PtMgTe (F-43m), Se incorporated on the Te sublattice (Se_Te), site fraction 1/8 | r2SCAN | DOS within ~0.4 eV of EF 0.158 states/eV per atom
Sn6Fe4Y, (001) slab, slab thickness of about 9 Å, indexed in the ordered cell, Sn atoms nearest the surface replaced with Pb | PBEsol | work function φ 4.07 eV
ZrSeTe (P2_1/m) | r2SCAN (remark: doubtful: it includes the strain energy of another functional's geometry) | formation energy per atom -1.31 eV per atom
V5Se4 (I4/m), Si incorporated on the vanadium sublattice (Si_V) (12-fold site), 6.67% Si-doped | HSE12 | DOS within ~0.4 eV of EF 0.174 states/eV per atom
NbW6Mo5 (Immm) | r2SCAN+SOC | DOS within ~0.4 eV of EF 0.446 states/eV per atom
ordered Cs0.5K0.5NaTe (P-3m1) | PBEsol | Debye temperature ΘD from the average sound velocity 171.3 K
Bi3Fe2SbF16 (Cm) | HSE06 | formation energy per atom -2.46 eV per atom
VTeI (P2_1/m), ultrathin sheet, 1 monolayer | HSE06+D3 | energy of cleavage 0.23 J/m²
Pd4Ti3 (I4/mmm) | MS-PBEl (remark: doubtful: it includes the strain energy of another functional's geometry) | formation energy per atom -0.62 eV per atom
ordered Ba2C2Br0.5Cl0.5 (C2) | r2SCAN | formation energy per atom -1.01 eV per atom
PtCaP (P-6m2), (11-20) facet, 10.0 Å thick film | r2SCAN+D3(BJ)+SOC | calculated energy gap 0.00 eV
AlIn5P5As (Cm), neutral O in an interstitial position (O_i), 36-atom host supercell, chemical potentials taken from the elemental phases | LDA | E_form -2.59 eV
CuTl2AsO4 (P2_1), Si incorporated on the As sublattice (Si_As), site fraction 1/4 | r2SCAN | ΔE_sub -4.08 eV
Mo6Ag (Fmmm) | r2SCAN+D3(BJ)-ATM | formation energy per atom 0.15 eV per atom
BiHgBaNa (F-43m), (110) facet, 14.1 Å thick film | PBEsol | IP 3.38 eV
PtRhGe2 (Pmn2_1), Ru incorporated on the Rh sublattice (Ru_Rh), site fraction 1/8 | HSE06 | DOS within ~0.4 eV of EF 0.142 states/eV per atom
Ni2W, (110) slab, ~11 Å slab cut parallel to {111} of the cubic parent structure, with Co occupying the outermost Ni sites | PBEsol (remark: doubtful) | magnetic moment per atom 0.10 μB/atom
GaPt6Ba2As (R-3m), (11-20) facet, 10.0 Å thick film | r2SCAN+SOC | DOS within ~0.2 eV of EF 0.472 states/eV per atom
BiSn2Au3 (P2_1/m) | MS0 | DOS within ~0.4 eV of EF 0.404 states/eV per atom
GaRu2Hf3 (P4/mmm) | PET-OMAD-S (machine-learned potential) | volume 17.0 A^3/atom
Mg4TeS3 (Cm) | r2SCAN | bulk modulus B 52 GPa
Ir2Ti (Cmmm), (010) facet, 11.8 Å thick film | r2SCAN | work function φ 5.05 eV
Zn3MgCd2O6 (Cm) | SCAN+rVV10 | reciprocal of the direction-averaged inverse hole effective mass 0.537 m_e
ordered NiSe0.5S1.5 (P-3m1), ultrathin sheet, 1 monolayer | r2SCAN | IP 5.67 eV
SnNi2Hf2 (P4_2/mnm), (100) facet, 7.0 Å thick film | r2SCAN | work function φ 3.89 eV
4H-niobium diselenide, Sn incorporated on the Nb sublattice (Sn_Nb) (site 1 of 3), site fraction 1/16 | optPBE-vdW (remark: doubtful: the cells may differ in a second way, such as a distortion that only some of them made, so their differences needn't come from the stated change) | DOS within ~0.4 eV of EF 0.728 states/eV per atom
Co9Ir (P-6m2), Ni incorporated on the Co sublattice (Ni_Co) (site 4 of 5), 11.1% Ni-doped | PBEsol+DMFT | largest paramagnetic-state d-shell local moment at long times 0.841 Bohr magnetons | max. instantaneous d moment 1.633 Bohr magnetons
PdCo2 (P-62m), neutral Pd vacancy (V_Pd), simulation box of 36 atoms | PBEsol | DOS within ~0.4 eV of EF 0.999 states/eV per atom | electron spin polarization in an energy window around EF -70.62 % | largest local magnetic moment (spin contribution) 1.873 Bohr magnetons
In4MgSr5, (110) slab, thickness ~9 Å, Ga replacing the outermost In atoms | PBEsol | nearest-neighbor distance averaged over all atoms 3.344 Å | out-of-plane distance between the outermost atoms 5.697 Å | shortest interatomic distance between a substituted site and the remainder of the film 3.211 Å
molybdenum oxytrichloride (MoOCl3) (P2_1/c) | r2SCAN+rVV10 | lattice constant a 5.650 Å | b lattice parameter 13.39 Å | cell length c 6.021 Å
titanium monosilicide (TiSi) (C2/c) | PBEsol | DOS within ~0.4 eV of EF 0.454 states/eV per atom | G_VRH 98.73 GPa | E_VRH 244.4 GPa | VRH Poisson's ratio 0.238 | longitudinal wave velocity of the polycrystalline aggregate 8.127 km/s | isotropic aggregate VS 4.766 km/s; vs observed: TiSi (Pnma): Young's modulus 214.84 GPa
Zn3Be2Se5 (R3m), (11-20) facet, 7.7 Å thick film | vdW-DF2 | EA 4.00 eV